Computed values

Task: estimate the r2SCAN+U result for cubic Ba2NiIrO6 (Fm-3m).
Answer: enthalpy of formation -2.0 eV atom⁻¹

Task: estimate the LAK result for orthorhombic LiSiP (Cmcm).
Answer: enthalpy of formation -0.4 eV atom⁻¹

Q: What does PBE give for orthorhombic TaPdSi (Pnma)?
A: The enthalpy of formation is -0.6 eV atom⁻¹.

Task: estimate the r2SCAN result for YRhTe (F-43m).
Answer: enthalpy of formation -1.2 eV atom⁻¹

Task: estimate the HSEsol result for cubic Cs3AgI4 (I-43m).
Answer: enthalpy of formation -1.3 eV atom⁻¹

Task: estimate the r2SCAN0 result for Rb2KTlF6 (Fm-3m).
Answer: enthalpy of formation -2.7 eV atom⁻¹

Task: estimate the PBE result for cubic zinc telluride (P-43n).
Answer: enthalpy of formation -0.2 eV atom⁻¹
Experimentally, ZnTe (F-43m) has a formation enthalpy of -30 kcal/mol, or -0.65 eV/atom (298 K).

Task: estimate the r2SCAN result for GdCuAl (P-62m).
Answer: enthalpy of formation -0.4 eV atom⁻¹

Q: What does r2SCAN+rVV10 give for tetragonal LiAu2P (I4_1/amd)?
A: The enthalpy of formation is -0.4 eV atom⁻¹.

Q: What does PBE give for Nd3O3(BO3) (Cmc21)?
A: The enthalpy of formation is -3.1 eV atom⁻¹.

Task: estimate the r2SCAN result for monoclinic Tl8Bi2O7 (P2) (without spin polarization).
Answer: enthalpy of formation -0.8 eV atom⁻¹

Task: estimate the r2SCAN result for hexagonal NaSnBi (P6_3mc).
Answer: enthalpy of formation -0.2 eV atom⁻¹

Task: estimate the PBEsol result for Cs5Cd2Tl10 (C2/m).
Answer: enthalpy of formation -0.1 eV atom⁻¹

Q: What does r2SCAN+U give for tetragonal LiNi2F5 (I4_1/amd)?
A: The enthalpy of formation is -2.4 eV atom⁻¹.

Q: What does PBE give for half-Heusler MgPtSb?
A: The enthalpy of formation is -0.7 eV atom⁻¹.

Q: What does r2SCAN give for tetragonal La2Cu2Ga (P4/mbm)?
A: The enthalpy of formation is -0.3 eV atom⁻¹.